Simulation summary

## InBPSb (Pmmm, orthorhombic)
HSE06 results
DOS near EF (about ±0.2 eV): 0.370 states/eV per atom